Calculated properties

formula  space group  case  functional  remark  result
Ir_6 cluster on an h-BN monolayer  -  unreacted adsorbed state  r2SCAN+rVV10  this method missed its lab check; the flat form isn't level  energy of the heaped or upright form less the flat-lying form -2.05 eV
amorphous In-Ga-Zn-O (In:Ga:Zn = 2:1:3)  -  Zn atom (bonded to 4 O; to 5 O without the defect; 2.19 Å from the defect) at an O vacancy (charge +2; the missing O was bonded to 1 In, 1 Ga and 2 Zn; nearest metals Zn at 2.1 Å, Zn at 2.2 Å, In at 2.4 Å, Ga at 2.5 Å and In at 3.0 Å)  DFT (r2SCAN)  not checked against measurements; a learned potential made the glass; without the cell's charged background, about 0.2 eV higher per unit of positive charge; with the core hole its sign may differ  initial-state ΔBE(Zn 1s) vs. the Zn mean in the defect-free film 0.73 eV; Zn 1s binding energy shift in the initial-state approximation, relative to the same atom without the defect 0.65 eV
α-cristobalite SiO2(101) with 4.9 single silanols per nm²  -  band of the antisymmetric C-H stretch of CH3 bonded to N (the higher in wavenumber of 2 such; 3 modes per cell) at the reacting site after the step O-H* + HfCp(NMe2)3 → O-Hf(C5H5)(NMe2)2* + HNMe2, 1.6 nm² cell  DFT (PBEsol)  not checked against measurements; the product may have lower forms; rough, from few k-points  IR intensity per cell summed over both in-plane directions 32 km/mol
LaNiGa₂  #65  structure optimized with r2SCAN, axes chosen so that b > c > a  LAK  -  ballistic conductance per unit area across the (111) plane 0.649 ×10¹⁵ S/m²
gaseous MoO2(OiPr)  -  name: isopropoxodioxomolybdenum  ωB97M-V//ωB97X-D3(BJ)  -  cation relaxation energy (E_relaxed − E_neutral geometry) -0.34 eV; energy of the optimised anion relative to the vertically formed anion -0.21 eV
interstitial H in amorphous In-Ga-Zn oxide (In:Ga:Zn = 2:1:2)  -  mean over sites  HSE06 (relaxed in HSE06) + transition-state theory with r2SCAN prefactors  a learned potential made the glass; not checked against measurements; in r2SCAN it would probably ionise first at some sites  log10(k/s⁻¹) of the lowest-barrier metal-to-metal H hop at 100 °C, q = -1 1.7; log10(k/s⁻¹) of the lowest-barrier metal-to-metal H hop at 250 °C, q = -1 5.0; log10(k/s⁻¹) of the lowest-barrier metal-to-metal H hop at 400 °C, q = -1 6.8
wurtzite GaN  P63mc  O on N's site next to a vacancy of Ga, charge +1, spin 3/2, about Cs symmetry, nucleus: O with 3 Ga at 1.91 to 1.92 Å, part of the defect, 3.57 Å from the atom with the most spin  PBEsol on HSE06 geometries  a state with opposed spins is lower; the ground state is unsure  isotropic ¹⁷O hyperfine constant A_iso -0.17 MHz; anisotropic ¹⁷O hyperfine coupling constant b (A∥ = a + 2b) -1.15 MHz; nuclear quadrupole coupling constant of ¹⁷O 4.98 MHz; Voronoi atomic spin population ρ 0.024 electrons
pristine (0001) facet of α-phase Al₂O₃  -  surface Al atom (bonded to 3 O, and to C of the adsorbate; 0.4 Å above the adsorbate-free surface's top heavy atom) beside intact adsorbed ZrCp(NMe2)3, adsorbed at an areal density of 0.73/nm²  r2SCAN ΔSCF on r2SCAN+rVV10 geometries  its lab check passed, but had no case like this; partly dissociated, with a bond stretched by over 18%; at best metastable, as a reacted form is lower  Al 2p3/2 binding energy shift relative to the substrate peak -0.43 eV; initial-state component of the Al 2p3/2 binding energy shift with respect to the substrate line -0.37 eV; core-hole screening contribution to the Al 2p3/2 BE shift relative to the substrate signal -0.06 eV